DFT results

Within PBEsol, MgNb3 [Fm-3m] is found to have a density of states within about 0.2 eV of the Fermi energy of 1.118 states/eV per atom and an energy relative to the Pm$\bar{3}$n phase of 21.29 meV/atom.